Computed values

Crystal, System, Theory, Hirshfeld charge on Ir in the product [e]
oxidative addition of HI to Ir(acac)(CO) to form IrH(acac)I(CO) in the gas phase, acac: acetylacetonate, ωB97X-D3(BJ), 0.23